r2SCAN meta-GGA run on SnGaRu2La2 (Cm, monoclinic) finished: wavelength at the reflectance minimum = 420 nm, R_min at the reflectivity dip = 42 %
r2SCAN meta-GGA run on SnNi2Y4Ge4 (C2/m, monoclinic) finished: wavelength at the reflectance minimum = 470 nm, R_min at the reflectivity dip = 44 %
r2SCAN meta-GGA run on Cu3Sc (R-3m, rhombohedral) finished: wavelength at the reflectance minimum = 460 nm, R_min at the reflectivity dip = 44 %
r2SCAN meta-GGA run on Mg6RhAg (I4/mmm) finished: wavelength at the reflectance minimum = 570 nm, R_min at the reflectivity dip = 66 %
r2SCAN+U run on RhCoBa2O6 (I4/mmm, tetragonal) finished: wavelength at the reflectance minimum = 480 nm, R_min at the reflectivity dip = 14 %
r2SCAN meta-GGA run on In9Sc2Sr3 (Immm, orthorhombic) finished: wavelength at the reflectance minimum = 490 nm, R_min at the reflectivity dip = 52 %
r2SCAN meta-GGA run on Al2Pd3Mg (P4/mmm, tetragonal) finished: wavelength at the reflectance minimum = 420 nm, R_min at the reflectivity dip = 29 %
r2SCAN meta-GGA run on Ca3PdZn8 (R-3m) finished: wavelength at the reflectance minimum = 750 nm, R_min at the reflectivity dip = 68 %
r2SCAN meta-GGA run on HfIr7 (Fm-3m) finished: wavelength at the reflectance minimum = 410 nm, R_min at the reflectivity dip = 57 %
r2SCAN meta-GGA run on Ir3NbTi4 (Pmmm, orthorhombic) finished: wavelength at the reflectance minimum = 400 nm, R_min at the reflectivity dip = 50 %
r2SCAN meta-GGA run on U2N2Se (P-3m1) finished: wavelength at the reflectance minimum = 510 nm, R_min at the reflectivity dip = 23 %
r2SCAN+rVV10 run on Ag4Ba2GeSb3 (P-4m2, tetragonal) finished: wavelength at the reflectance minimum = 620 nm, R_min at the reflectivity dip = 35 %